| crystal | space group | functional | result |
|---|---|---|---|
| (010) CaPbCu₂SnTe₄ surface | F222 | r2SCAN+rVV10 | surface energy σ 0.40 J/m² |
| CsRbBi₂ | P2₁ | DFT-r2SCAN | shear modulus 4 GPa; Young's modulus 10 GPa |